fcc Ir, migration of the iridium vacancy, path: a nearest-neighbour hop | RPBE (remark: the same calculation in PBEsol missed its lab check) | migration volume (positive if pressure raises the barrier) 3.6 Å³ | slope of the migration barrier with tensile biaxial strain in the (111) plane (minimum over orientations) -148 meV/% | slope of the migration barrier with tensile biaxial strain in the (111) plane (maximum over orientations) -78 meV/% | slope of the migration barrier with tensile strain under uniaxial stress along [100] (minimum over orientations) -179 meV/% | slope of the migration barrier with tensile strain under uniaxial stress along [100] (maximum over orientations) 39 meV/%
fcc Cu, diffusion of copper-site manganese via copper vacancies, path: the lowest for long-range travel | DFT-PBEsol (remark: a rival form or path lies close; this method missed its lab check) | migration volume (positive if pressure raises the barrier) 1.6 Å³ | slope of the migration barrier with tensile biaxial strain in the (111) plane -21 meV/% | slope of the migration barrier with tensile strain under uniaxial stress along [100] (minimum over orientations) -63 meV/% | slope of the migration barrier with tensile strain under uniaxial stress along [100] (maximum over orientations) 32 meV/%
β-Si3N4, diffusion of nitrogen-site oxygen via nitrogen vacancies, path: the lowest for long-range travel along one line, charge +2 | DD-r2SCAN (remark: a rival form or path lies close; the pair may not be bound; not checked against measurements) | migration volume (positive if pressure raises the barrier) 2.3 Å³ | slope of the migration barrier with tensile biaxial strain in the (001) plane 119 meV/% | slope of the migration barrier with tensile strain under uniaxial stress along [100] (minimum over orientations) -16 meV/% | slope of the migration barrier with tensile strain under uniaxial stress along [100] (maximum over orientations) 125 meV/%
zinc-blende InP (F-43m), Al migration by the interstitial mechanism, path: the lowest for long-range travel, charge +3 | DFT-PBEsol (remark: the same calculation in r2SCAN missed its lab check) | migration volume (positive if pressure raises the barrier) -7.4 Å³ | slope of the migration barrier with tensile biaxial strain in the (001) plane (minimum over orientations) 0 meV/% | slope of the migration barrier with tensile biaxial strain in the (001) plane (maximum over orientations) 41 meV/% | slope of the migration barrier with tensile strain under uniaxial stress along [110] (minimum over orientations) -9 meV/% | slope of the migration barrier with tensile strain under uniaxial stress along [110] (maximum over orientations) 32 meV/%
alpha-Al2O3 (R-3c, #167), diffusion of oxygen-site chlorine via oxygen vacancies, path: the lowest for long-range travel within one plane, charge +1 | DD-r2SCAN (remark: a rival form or path lies close; not checked against measurements) | migration volume (positive if pressure raises the barrier) 4.7 Å³ | slope of the migration barrier with tensile biaxial strain in the (001) plane -188 meV/% | slope of the migration barrier with tensile strain under uniaxial stress along [100] (minimum over orientations) -126 meV/% | slope of the migration barrier with tensile strain under uniaxial stress along [100] (maximum over orientations) -34 meV/%
c-Si, chromium interstitial migration, path: the lowest for long-range travel, charge +1 | DFT-PBEsol (remark: the same calculation in r2SCAN missed its lab check) | migration volume (positive if pressure raises the barrier) 7.0 Å³ | slope of the migration barrier with tensile biaxial strain in the (001) plane -49 meV/% | slope of the migration barrier with tensile strain under uniaxial stress along [110] (minimum over orientations) -34 meV/% | slope of the migration barrier with tensile strain under uniaxial stress along [110] (maximum over orientations) -12 meV/%
hcp Co, fluorine interstitial migration, path: the lowest for long-range travel | DFT-PBEsol (remark: a rival form or path lies close; the same calculation in RPBE missed its lab check) | migration volume (positive if pressure raises the barrier) -0.1 Å³ | slope of the migration barrier with tensile biaxial strain in the (001) plane 13 meV/% | slope of the migration barrier with tensile strain under uniaxial stress along [100] (minimum over orientations) -37 meV/% | slope of the migration barrier with tensile strain under uniaxial stress along [100] (maximum over orientations) 24 meV/%
α-GaN, diffusion of nitrogen-site fluorine via nitrogen vacancies, path: the lowest for long-range travel within one plane, charge +3 | DFT-HSE06 (remark: the pair may not be bound; a rival form or path lies close; not checked against measurements) | migration volume (positive if pressure raises the barrier) 4.8 Å³ | slope of the migration barrier with tensile biaxial strain in the (001) plane -94 meV/% | slope of the migration barrier with tensile strain under uniaxial stress along [100] (minimum over orientations) -50 meV/% | slope of the migration barrier with tensile strain under uniaxial stress along [100] (maximum over orientations) -14 meV/%